We ran DD-RSH-CAM on vanadium substituting for indium in InAlP2 in P-4m2, #115 and found that its distance from the V atom to its nearest neighbour, P (charge 0) is 2.42 Å, its displacement of the V atom from the lattice site (charge 0) is 0.01 Å, its distance from the V atom to its nearest neighbour, P (charge -1) is 2.48 Å and its displacement of the V atom from the lattice site (charge -1) is 0.11 Å.